CsK₂AsO₄ in I4̄2m, +0.5% [110] uniaxial strain by r²SCAN → calculated band gap 4.21 eV